Simulation summary

Formula	System	Theory	Remark	⁷¹Ga NMR quadrupolar coupling parameter C_Q [MHz]	Quadrupole asymmetry parameter η
underdense amorphous InGaZnO₄ of density 5.53 g/cm³	Ga atom (neighbours O at 1.81, 1.85, 1.85 and 1.86 Å; nearest metal Zn at 2.69 Å; 2.07 Å from the defect) at an O vacancy (charge +2; the missing O was bonded to 3 Ga and 1 Zn; nearest metals Ga at 2.1 Å, Zn at 2.3 Å, Ga at 2.4 Å, Ga at 2.4 Å and Ga at 3.1 Å)	r2SCAN	such values missed their lab check; a learned potential made the glass	-9.7	0.69